crystal; case; functional; energy of mixing from W2MoS3Se3 and W2MoTe3Se3 as such sheets [meV/atom]
W₂MoTeS₂Se₃; two-dimensional crystal; PBE; 10.88